* CaGa4O8Sr (Imm2): r2SCAN meta-GGA (remark: signs depend on the cell's orientation) r51 -1.39 pm/V, r13 -1.23 pm/V, r42 -1.20 pm/V, r23 -0.86 pm/V, r33 0.76 pm/V
* TaMnIrAl (F-43m): HSE06 hybrid DFT optical dielectric constant 17.9, refractive index 4.23, birefringence δ 0.000, normal-incidence reflectivity from ε∞ 0.381, clamped-ion polarisability 11.4 Å³ per formula unit
* NO3Br (P212121): r2SCAN+rVV10 average phonon frequency of the N atoms 900 cm⁻¹, average phonon frequency of the Br atoms 123 cm⁻¹, average phonon frequency of the O atoms 481 cm⁻¹
* LaMoO6Sc (P312): r2SCAN meta-GGA (remark: signs depend on the cell's orientation) electronic contribution to the Pockels coefficient r22 0.45 pm/V, electronic contribution to the Pockels coefficient r41 0.00 pm/V
* CaNiO8Pd3 (R-3m), T = 300 K: r2SCAN+U percentage ratio of third-order to harmonic forces under classical thermal sampling 14, % of heat-carrying phonon scattering from 4ph processes 4, 100 × κC/(κP + κC) 2
* 4Hb-S2Ta: r2SCAN+rVV10 density of states at the Fermi energy including spin-orbit interaction 0.43 per eV per atom, atomization energy per atom with SOC 5.87 eV/atom; vs observed: S2Ta (phase not stated): cohesive energy 5.87 eV per atom
* Al7BN8 (Cm): r2SCAN meta-GGA powder d_eff 1.39 pm/V, largest second-harmonic generation d coefficient for all-parallel polarisations 3.30 pm/V, Miller coefficient 0.037 pm/V
* SrV3O7 (Pnma), O 1s core level: r2SCAN+U core-level binding energy referenced to the VBM 529.86 eV
* NH4BAsO4F (Cc): r2SCAN+rVV10 (remark: without LO-TO splitting) highest phonon wavenumber at q = 0 (without LO–TO splitting) 3497 cm⁻¹
* Ga3Hf5 (P6_3/mcm), Ga 2p core electrons, reference: gallium, in space group 64: r2SCAN meta-GGA binding energy below the Fermi energy 1115.31 eV, core-level shift (CLS) -1.09 eV, initial-state contribution to the core-level shift -0.98 eV, screening correction to the initial-state core-level shift -0.11 eV
* Cs2O7U2 (C2/m), T = 300 K: r2SCAN meta-GGA κL 1.4 W/m-K, κ_lat without phonon-isotope scattering 1.4 W/m-K, phonon thermal conductivity for a grain size of 100 nm 1.3 W/m-K, lattice component of thermal diffusivity 0.82 mm²/s, CV 1.74 MJ/(m³ K), heat-capacity-weighted anharmonic phonon linewidth as a percentage of frequency 4.4
* BaKO4P (Pnma), conduction electrons: r2SCAN + SOC thermopower S with 1e+18 carriers/cm³ at room temperature -402 uV/K, thermopower S with 1e+19 carriers/cm³ at room temperature -211 uV/K, thermopower S with 1e+20 carriers/cm³ at room temperature -67 uV/K
* BaMnO2Se (Cmcm), T = 300 K: r2SCAN meta-GGA κL 8.3 W/m-K, κ_lat without phonon-isotope scattering 8.4 W/m-K, phonon thermal conductivity for a grain size of 100 nm 6.6 W/m-K, lattice component of thermal diffusivity 4.9 mm²/s, CV 1.68 MJ/(m³ K), heat-capacity-weighted anharmonic phonon linewidth as a percentage of frequency 1.7
* As2SSc3 (P-3m1): r2SCAN meta-GGA phonon cutoff energy 37 meV
* orthorhombic CaNbO3: r2SCAN meta-GGA average volume per atom 12 A^3/atom
* FeGaLa3S7 (P6_3): r2SCAN meta-GGA La RMS displacement per axis at 0 K 0.038 angstrom, Fe RMS displacement per axis at 0 K 0.051 angstrom, Ga RMS displacement per axis at 0 K 0.043 angstrom, S RMS displacement per axis at 0 K 0.053 angstrom